Ge1 Hg1 Rb2 Se4 in I4̄, No. 82 by DFT-PBEsol (remark: without LO-TO splitting) -> top zone-centre optical mode 265 cm⁻¹
N1 O2 Ti6 in P3̄1m, No. 162 by DFT-PBEsol (remark: without LO-TO splitting) -> top zone-centre optical mode 596 cm⁻¹
Hg3STe2 in I-4m2 by DFT-PBEsol (remark: without LO-TO splitting) -> top zone-centre optical mode 211 cm⁻¹
BaCaAu2 in Fm-3m by DFT-PBEsol (remark: without LO-TO splitting) -> top zone-centre optical mode 144 cm⁻¹
intermetallic Rh₄InSn₆ in I4̄2m, No. 121 by DFT-PBEsol (remark: without LO-TO splitting) -> top zone-centre optical mode 244 cm⁻¹
Ca2PdH4 in I4/mmm by DFT-PBEsol (remark: without LO-TO splitting) -> top zone-centre optical mode 1764 cm⁻¹
BaLa3 in P4/mmm by PET-OMAD-S (machine-learned potential) (remark: doubtful: it relaxed to a cell whose proportions differ from the given one's by over 8%; without LO-TO splitting) -> top zone-centre optical mode 63 cm⁻¹
HfAgZn in P-62m by DFT (r2SCAN) (remark: without LO-TO splitting) -> top zone-centre optical mode 185 cm⁻¹
intermetallic Ag₃Cu in P4/nmm, No. 129 by PET-OMAD-S (machine-learned potential) (remark: without LO-TO splitting) -> top zone-centre optical mode 218 cm⁻¹
intermetallic Ta₂W₄Mo in Cm, No. 8 by PET-OMat-S (machine-learned potential) (remark: without LO-TO splitting) -> top zone-centre optical mode 219 cm⁻¹
intermetallic Fe₅Co₄ in I4/mmm, No. 139 by MACE-MPA-0 (machine-learned potential) (remark: without LO-TO splitting) -> top zone-centre optical mode 262 cm⁻¹
La₂Fe₂Al₂C (lanthanum iron aluminum carbide) in C2/m, No. 12 by MACE-MPA-0 (machine-learned potential) (remark: doubtful: it relaxed to a cell whose proportions differ from the given one's by over 8%; without LO-TO splitting) -> top zone-centre optical mode 815 cm⁻¹
Bi5 Sb1 Se3 Te6 in Cm, No. 8 by PET-OMAD-S+D3(BJ) (machine-learned potential) (remark: without LO-TO splitting) -> top zone-centre optical mode 158 cm⁻¹
Nb2Mo2O11 in R-3m by MACE-MPA-0+D3(BJ) (machine-learned potential) (remark: without LO-TO splitting) -> top zone-centre optical mode 983 cm⁻¹
intermetallic TaRh in P4/mmm, No. 123 by PET-OMAD-S (machine-learned potential) (remark: without LO-TO splitting) -> top zone-centre optical mode 193 cm⁻¹
Ag3 As1 Se4 in Pmn2₁, No. 31 by DFT-PBEsol (remark: without LO-TO splitting) -> top zone-centre optical mode 261 cm⁻¹
Hf₃Zr₂Se₁₀ (hafnium zirconium selenide) in C2/m, No. 12 by MACE-MPA-0+D3(BJ) (machine-learned potential) (remark: without LO-TO splitting) -> top zone-centre optical mode 230 cm⁻¹
intermetallic AuAg₄Zn₄ in I4/mmm, No. 139 by SevenNet-0 (machine-learned potential) (remark: without LO-TO splitting) -> top zone-centre optical mode 134 cm⁻¹
intermetallic Mg₃In₂Ga in Cmmm, No. 65 by DFT-PBEsol (remark: without LO-TO splitting) -> top zone-centre optical mode 221 cm⁻¹
SrPdAuSi2 in I-4m2 by DFT-PBEsol (remark: without LO-TO splitting) -> top zone-centre optical mode 354 cm⁻¹
Mg2Ir2Al in Immm by PET-MAD-S 1.6 (machine-learned potential) (remark: without LO-TO splitting) -> top zone-centre optical mode 405 cm⁻¹
TiRuO₃ (titanium ruthenium oxide) in P2₁/m, No. 11 by DFT-PBEsol (remark: without LO-TO splitting) -> top zone-centre optical mode 617 cm⁻¹
BaSn₅Te₆ (barium tin telluride) in C2/m, No. 12 by DFT-PBEsol (remark: without LO-TO splitting) -> top zone-centre optical mode 122 cm⁻¹
intermetallic Fe₄Pd₄Ni₅ in I4/m, No. 87 by EAM (force field) (remark: without LO-TO splitting) -> top zone-centre optical mode 256 cm⁻¹
LiScIrSb (lithium scandium iridium antimonide) in F4̄3m, No. 216 by PET-OMAD-S (machine-learned potential) (remark: without LO-TO splitting) -> top zone-centre optical mode 356 cm⁻¹
Sc2CrH6 in Fm-3m by PET-OMat-S+D3(BJ) (machine-learned potential) (remark: without LO-TO splitting) -> top zone-centre optical mode 1773 cm⁻¹
TiNiZnIn in F-43m by PET-OMat-S (machine-learned potential) (remark: without LO-TO splitting) -> top zone-centre optical mode 209 cm⁻¹
intermetallic ScAuZnIn in F4̄3m, No. 216 by DFT-PBEsol (remark: without LO-TO splitting) -> top zone-centre optical mode 194 cm⁻¹
intermetallic MgFe₄Sn₆ in I4̄2m, No. 121 by DFT-PBEsol (remark: without LO-TO splitting) -> top zone-centre optical mode 304 cm⁻¹
HfNb2MoC4 in C2/m by PET-MAD-S 1.6 (machine-learned potential) (remark: without LO-TO splitting) -> top zone-centre optical mode 673 cm⁻¹
Fe₃SnGe (iron tin germanide) in R3̄m, No. 166 by DFT (r2SCAN) (remark: doubtful; without LO-TO splitting) -> top zone-centre optical mode 282 cm⁻¹
intermetallic ZrNbGa in P4/nmm, No. 129 by SevenNet-l3i5 (machine-learned potential) (remark: without LO-TO splitting) -> top zone-centre optical mode 221 cm⁻¹